LDA gives Hf₂ZrTiN₄ (space group Cm) (-1.5% biaxial strain in the (001) plane) a maximum first-shell bond length around hafnium of 2.259 Å and a lattice strain Δd/d0 of the (001) planes of 1.094 %. PBE predicts that PbCdSe2 (space group I4/mcm) (remark: without LO-TO splitting) has a top zone-centre optical mode of 184 cm-1. PET-OMat-S (machine-learned potential) gives LaScAl₂O₆ (space group P-3m1) (+1% biaxial strain in the (10-10) plane) an atomic volume of 12.2 Å^3/atom. r2SCAN gives CdCo₂O₄ (space group Pmmn) (remark: doubtful) an electron band mass of 0.71 m_e. PBEsol predicts that a nanosheet of MoO₃ (-1.5% biaxial strain in its plane) (remark: doubtful) has a calculated minimum direct band gap of 2.288 eV. PBE predicts that Pb₃SnTi₂O₉ (space group Pmm2) (+3.6% biaxial strain in the (010) plane, other dimensions held) (remark: doubtful) has a hole effective mass mh* harmonically averaged over directions of 0.817 m_e. PET-MAD-S 1.6 (machine-learned potential) predicts that Zn₆SSe₅ (space group P3m1) has a lowest zone-center optical phonon frequency (negative if imaginary) of 33.48 cm-1. r2SCAN gives Th₅Sb₃ (space group P6₃/mcm) (on the lattice of Th5Bi3) a calculated band gap Eg of 0.00 eV. PBEsol predicts that SnSiC₂ (space group P3m1) (P3m1 order with 38% unlike pairs) has an electron band mass of 0.37 m_e. LDA gives a sheet of ReSSe (remark: doubtful) a work function φ of 4.52 eV. WC gives In₂AlSb₃ (space group P3m1) (-1% uniaxial strain along [11-20]) a calculated band gap Eg of 0.31 eV. GLLB-SC gives Li₂AsPS₆ (space group Cm) (+2% biaxial strain in the (100) plane) an electron band mass of 2.45 m_e. In the lab, unstrained ScAlO3 (perovskite, Pnma) shows a density of 4.28 g/cm³. PBE predicts that ScAlO₃ (space group R32) (+2% biaxial strain in the (0001) plane) has a unit cell dimension a of 5.213 Å, a lattice constant c of 13.51 Å, a calculated density of 3.759 g/cm^3, an average distance from each atom to its closest neighbor of 1.992 Å, a min. O–1NN distance of 1.952 Å and a maximum first-shell bond length around oxygen of 2.052 Å. PBE+U predicts that Cs₃Mg₂MnF₉ (space group P6₃/mmc) has an atomic volume of 16.6 Å^3/atom. r2SCAN+rVV10 gives Co₂Ni₃Si₁₀ (space group I4/mmm) an atomic volume of 12.6 Å^3/atom. PBE gives YGe2TaO6 (space group Fm-3m) (remark: doubtful) a hole effective mass mh* harmonically averaged over directions of 1.659 m_e. PBE predicts that HfSnSi₂O₈ (space group I-4m2) has a hole effective mass mh* harmonically averaged over directions of 2.238 m_e. PBE gives ScFe₅ (space group P6/mmm) (at 6 GPa) an atomic volume of 12.8 Å^3/atom. LDA gives Sc₄InN₅ (space group C2/m) (-0.8% uniaxial strain along [001]) a calculated band gap Eg of 0.62 eV. HSE06 gives InGaAlN3 (space group P63mc) a calculated band gap Eg of 2.10 eV. r2SCAN predicts that CrCuSeTe (space group P3m1) has a net magnetization of 0.75 μB per atom. MACE-MPA-0 (machine-learned potential) predicts that Ti₄Cu₅Ni (space group P4/mmm) has a lowest zone-center optical phonon frequency (negative if imaginary) of 73.10 cm-1. PBE+D3(BJ) predicts that Zn₂PCl (space group P3m1) (+1% biaxial strain in the (0001) plane) has a unit cell dimension a of 3.999 Å, a lattice constant c of 6.504 Å, a calculated density of 3.635 g/cm^3, an average distance from each atom to its closest neighbor of 2.350 Å, a min. Zn–1NN distance of 2.257 Å and a maximum first-shell bond length around zinc of 2.569 Å. PET-OMat-S (machine-learned potential) gives TaSbS5 (space group Pm) (at 12 GPa) an atomic volume of 20.1 Å^3/atom. MACE-MPA-0 (machine-learned potential) predicts that Ca₂ScNbO₆ (space group P4/mmm) (remark: without LO-TO splitting) has a top zone-centre optical mode of 800 cm-1. PBE gives In₃AlSb₂P₂ (space group Amm2) an E_f of -0.17 eV atom⁻¹. Experiment gives InAs (P63mc) a = 4.274 Å (wurtzite). Experiment gives InAs (cubic -43m, F-43m) a density of 5672 kg/m³. PBEsol predicts that wurtzite InAs has a unit cell dimension a of 4.297 Å, a lattice constant c of 7.061 Å, a calculated density of 5.580 g/cm^3 and an average distance from each atom to its closest neighbor of 2.635 Å. PBE+U gives Eu3Pd20Si6 (space group Fm-3m) an atomic volume of 16.6 Å^3/atom. PBE predicts that ScTaS₂ (space group P-3m1) (+4.5% biaxial strain in the (11-20) plane) has an atomic volume of 17.2 Å^3/atom. MACE-MPA-0 (machine-learned potential) gives HfTi₂NbSi₄ (space group Pmmm) (-1.2% biaxial strain in the (001) plane) a strain-induced change in total energy of 1.463 meV/atom and an average in-plane normal stress (+ tensile, − compressive) of -1.276 GPa. r2SCAN gives BaSrZr2O6 (space group P4/mmm) (+3% biaxial strain in the (001) plane) a calculated minimum direct band gap of 3.843 eV. LDA gives cubic SrTiO₃ (-3% uniaxial strain along [001]) a strain-induced change in total energy of 12.15 meV/atom and a uniaxial normal stress (compression negative) of -11.64 GPa.